Simulation summary

## InGaZnO$_{4}$ in a low-density amorphous state at 5.24 g/cm³, Ga atom (bonded to 4 O; 3.94 Å from the defect) at an O vacancy holding two H (charge 0; as two H on metals; the missing O was bonded to 2 Ga and 1 Zn; nearest metals Ga at 1.7 Å, Ga at 1.9 Å, Zn at 3.4 Å, In at 3.9 Å and Ga at 4.1 Å)
r2SCAN results
remark: not checked against measurements; a learned potential made the glass; with the core hole its sign may differ
Ga 1s binding energy shift in the initial-state approximation, relative to the Ga mean in the pristine film: 0.30 eV
defect-induced initial-state shift in the Ga 1s binding energy of the same atom: -0.02 eV